CsSiP2O7F [P21, no. 4], germanium-for-phosphorus substitution (site 2 of 2), 1 in every 8 substituted / HSE06 / lattice constant a 4.618 Å / lattice constant b 8.116 Å / lattice constant c 9.763 Å / mean distance from the doped site to its 4 nearest neighbours 1.744 Å / change in volume per atom 1.369 %